Simulation summary

According to r2SCAN, BaIrGa3 (#74) has a plasma frequency of 1.83 eV, a rms Fermi velocity of 3.23 ×10⁵ m/s, a resistivity times mean free path of 49.1 ×10⁻¹⁶ Ω m², a lowest plasma frequency of 1.80 eV, a highest plasma frequency of 1.87 eV and a resistivity times mean free path along best axis of 47.2 ×10⁻¹⁶ Ω m².
According to r2SCAN, Li2Tm3Ge3 (#63) has a plasma frequency of 1.72 eV, a rms Fermi velocity of 3.19 ×10⁵ m/s, a resistivity times mean free path of 56.1 ×10⁻¹⁶ Ω m², a lowest plasma frequency of 1.20 eV, a highest plasma frequency of 2.04 eV and a resistivity times mean free path along best axis of 40.6 ×10⁻¹⁶ Ω m².
According to r2SCAN, Pd2Pt3Ag (#123) has a plasma frequency of 6.02 eV, a rms Fermi velocity of 4.37 ×10⁵ m/s, a resistivity times mean free path of 7.61 ×10⁻¹⁶ Ω m², a lowest plasma frequency of 4.79 eV, a highest plasma frequency of 6.55 eV and a resistivity times mean free path along best axis of 6.36 ×10⁻¹⁶ Ω m².
According to r2SCAN, FePd2Pt6 (#136) has a plasma frequency of 5.20 eV, a rms Fermi velocity of 4.35 ×10⁵ m/s, a resistivity times mean free path of 9.34 ×10⁻¹⁶ Ω m², a lowest plasma frequency of 5.14 eV, a highest plasma frequency of 5.32 eV and a resistivity times mean free path along best axis of 8.91 ×10⁻¹⁶ Ω m².
At the r2SCAN level, CeCoSnH2 (P63/mmc) shows a plasma frequency of 2.18 eV, a rms Fermi velocity of 1.89 ×10⁵ m/s, a resistivity times mean free path of 21.5 ×10⁻¹⁶ Ω m², a lowest plasma frequency of 2.10 eV, a highest plasma frequency of 2.35 eV and a resistivity times mean free path along best axis of 17.9 ×10⁻¹⁶ Ω m².
At the r2SCAN level, CrIr4CuGa2 (P4/mmm) shows a plasma frequency of 3.43 eV, a rms Fermi velocity of 4.52 ×10⁵ m/s, a resistivity times mean free path of 20.4 ×10⁻¹⁶ Ω m², a lowest plasma frequency of 3.32 eV, a highest plasma frequency of 3.49 eV and a resistivity times mean free path along best axis of 18.9 ×10⁻¹⁶ Ω m².
According to r2SCAN, ScTiNb (#129) has a plasma frequency of 2.83 eV, a rms Fermi velocity of 2.76 ×10⁵ m/s, a resistivity times mean free path of 17.6 ×10⁻¹⁶ Ω m², a lowest plasma frequency of 1.45 eV, a highest plasma frequency of 3.31 eV and a resistivity times mean free path along best axis of 13.2 ×10⁻¹⁶ Ω m².
According to r2SCAN, Zr4In2N (I41/amd) has a plasma frequency of 1.90 eV, a rms Fermi velocity of 2.57 ×10⁵ m/s, a resistivity times mean free path of 37.7 ×10⁻¹⁶ Ω m², a lowest plasma frequency of 1.81 eV, a highest plasma frequency of 2.08 eV and a resistivity times mean free path along best axis of 31.8 ×10⁻¹⁶ Ω m².